Computed values

Calculations on a (112̄0)-oriented surface of indium zinc vanadium fluoride (InZnVF₆) in P312 (10.7 Å film) with r2SCAN yield an E_vac − E_CBM of 4.52 eV.
Calculations on a (0001)-oriented surface of Mg₃BN₃ (magnesium boronitride) in P6₃/m (8.9 Å film) with PBEsol+D3(BJ) yield an E_vac − E_CBM of 2.83 eV.